When Ba₃La₃InO₉ (R3, no. 146) is calculated with r²SCAN, the ΔHf is -3.1 eV per atom.
We ran HSE06 on La₄SSe₅ (Immm, no. 71) (remark: doubtful: it includes the strain energy of another functional's geometry) and found that its ΔHf is -2.2 eV per atom.
When Ru₂NiCu₂Al₅ (Cm, no. 8) is calculated with r2SCAN+rVV10, the calculated energy band gap is 0.0 eV.
When Co₃Ag₄Cu₅ (P3m1, no. 156) is calculated with PBEsol, the calculated energy band gap is 0.0 eV.
When ZnGaAsS (R3m, no. 160) (-1.6% biaxial strain parallel to (0001)) is calculated with PET-MAD-S 1.6 (machine-learned potential), the mean atomic volume is 21 Å³/atom.
We ran WC on Mg₂WMo (P4mm, no. 99) and found that its electronic density of states near the Fermi level (within about 0.2 eV) is 0.728 states/eV per atom and its average vF is 3.459 10⁵ m/s.
We ran MGGAC on TiSiO4 (Cmmm) and found that its me* is 0.95 m0.
When Al6N3P2As (Pmm2) is calculated with rMS-RPBEl, the electronic density of states near the Fermi level (within about 0.4 eV) is 0.140 states/eV per atom.